Simulation summary

Formula, Space group, System, Method, DOS near E_F (about ±0.2 eV) [states/eV per atom], ⟨v_F⟩ [10⁵ m/s], Spin polarization near the Fermi level [%], max. atomic spin moment m_s [μ_B]
CuFeSeTe, "Pmm2, No. 25", lattice fixed to that of MnFeSeTe, LDA, 0.732, 2.825, -5.23, 2.136